Computed values

Q: What does DD-PBE0 on HSE06 geometries give for Tc on Al's site in alpha-Al2O3 (R-3c) (charge 0, spin 1, about C1 symmetry, nucleus: Al with 6 O at 1.85 to 1.99 Å, 3.53 Å from the atom with the most spin) (remark: the isotropic part lacks core polarization)?
A: The a_iso(²⁷Al) is 6.10 MHz and the ²⁷Al dipolar hyperfine coupling b (A∥ = a_iso + 2b) is 0.81 MHz.

Q: What does HSE06 ΔSCF give for an N atom (bonded to 4 Ga at 1.86 to 2.01 Å; 3.2 Å from the defect's centre; 6.1 Å into the GaN from the interface at the N face (000-1) of GaN) at an N vacancy (charge +3; 6.2 Å into the GaN from the interface at the N face (000-1) of GaN) in a stack of Al0.25Ga0.75N/GaN(0001) with the Al0.25Ga0.75N coherently strained to the substrate (remark: atoms' shifts narrowly missed their lab check; one small model of the interface; the alloy is an ordered stand-in)?
A: The N 1s binding energy shift with respect to the same atom without the defect is 1.29 eV.

Q: What does HSE give for C on N's site next to Si on N's site in β-Si3N4 (P63/m) (in its lowest form at each charge) (remark: not checked against measurements)?
A: The formation energy relative to the unstrained crystal at -1.5% hydrostatic volume strain, defect charge 0 is 444 meV, the formation energy relative to the unstrained crystal at +1.5% hydrostatic volume strain, defect charge 0 is -439 meV, the E_form(ε_biax = -2%) − E_form(ε_biax = 0), (001) plane, q = 0 is 1448 meV, the E_form(ε_biax = +2%) − E_form(ε_biax = 0), (001) plane, q = 0 is -1513 meV, the change in defect formation energy at -1% strain under uniaxial stress along [100] for charge state 0, most favorable orientation is 209 meV and the change in defect formation energy at +1% strain under uniaxial stress along [100] for charge state 0, most favorable orientation is -219 meV.

Task: estimate the GGA-PBEsol result for the band of the torsion of OH bonded to Si (one mode per cell) at the reacting site before the step Hf-O-H* + SiCl4 → Hf-O-SiCl3* + HCl (earlier: HfCl4 binds at O-H and loses Cl as HCl, then H2O replaces the grafted group's Cl with OH, releasing HCl (three times)) on Q³ α-cristobalite SiO2(101) surface (4.9 SiOH nm⁻²) (1.6 nm² surface cell) (remark: such values missed their lab check in r2SCAN+rVV10).
Answer: ν̃_harm 870 cm-1

Q: What does GGA-PBEsol give for La-doped antipolar orthorhombic Pbca HfO2 with 6.25% La on the cation sites and 1.56% charge-compensating O vacancies on the O sites (epitaxially strained to the (001) plane of the polar phase at -1% biaxial strain, in its own lowest-energy orientation, single Hf30La2O63 SQS) (remark: not checked against measurements)?
A: The energy relative to the polar orthorhombic Pca2_1 film is -13.9 meV per formula unit.

Task: estimate the rev-vdW-DF2 result for Pt(CH2)(CH3)(cod) adsorbed on Pt(111) (cod: 1,5-cyclooctadiene) (remark: an adsorbate's ring lies on the surface, and has nearly left its metal).
Answer: net charge of the adsorbed species by Bader analysis 0.29 e, ΔΦ_ads at an area of 1.69 nm² per adsorbate -1.19 eV and highest harmonic vibrational frequency of the adsorbate 3058 cm-1

Task: estimate the transition-state theory on rev-vdW-DF2 with r²SCAN+rVV10's prefactor result for a Zn monomer on bare InAs(110) (remark: the same calculation in r2SCAN+rVV10 missed its lab check on barriers).
Answer: adatom hop rate per path along the easy diffusion direction at 25 °C 2.4e+06 s⁻¹, adatom hop rate per path along the easy diffusion direction at 100 °C 4.1e+07 s⁻¹, adatom hop rate per path along the easy diffusion direction at 250 °C 1.1e+09 s⁻¹ and adatom hop rate per path along the easy diffusion direction at 400 °C 6.4e+09 s⁻¹

Task: estimate the DD-PBE0 on HSE06 geometries result for Lu on Hf's site next to Ti on Hf's site in monoclinic HfO2 (P21/c) (charge 0, spin 1/2, about C1 symmetry, nucleus: O with 3 Hf at 2.04 to 2.15 Å, 2.74 Å from the atom with the most spin).
Answer: isotropic hyperfine interaction with the oxygen-17 nucleus -6.12 MHz, electron–nuclear dipolar coupling constant T for ¹⁷O (A∥ = A_iso + 2T) -6.73 MHz, quadrupolar coupling constant χ of oxygen-17 0.80 MHz and net spin within the atom's Voronoi cell 0.038 electrons